Computed values

When Cu2 Ta1 Ti1 (space group P4/mmm) is calculated with PBEsol (remark: without LO-TO splitting), the ω_max(Γ) is 222 cm⁻¹.